{"formula": "Hf3Nb2B6", "sg": "Cmmm, no. 65", "case": "(111) facet", "xc": "r²SCAN", "surface energy σ [J/m2]": 3.02}
{"formula": "realgar (tetraarsenic tetrasulfide)", "case": "(11-2) facet", "xc": "r2SCAN+rVV10", "surface energy σ [J/m2]": 0.22}
{"formula": "Ba2CuS3", "sg": "Immm, no. 71", "case": "(110) facet", "xc": "r²SCAN", "surface energy σ [J/m2]": 0.46}
{"formula": "baryte (barium sulfate)", "case": "(210) facet", "xc": "r²SCAN", "surface energy σ [J/m2]": 0.40}
{"formula": "K2NaFeO3", "sg": "C2/m, no. 12", "case": "(110) facet", "xc": "r²SCAN", "surface energy σ [J/m2]": 0.45}
{"formula": "Pb23CdO24", "sg": "Amm2, no. 38", "case": "(001) facet", "xc": "r2SCAN+rVV10", "surface energy σ [J/m2]": 0.20}
{"formula": "CsBiHgTe3", "sg": "Cmcm", "case": "(130) surface", "xc": "r2SCAN+rVV10", "surface energy σ [J/m2]": 0.31}
{"formula": "Tl2CdSiTe4", "sg": "I-42m, no. 121", "case": "(110) facet", "xc": "r2SCAN+rVV10", "surface energy σ [J/m2]": 0.30}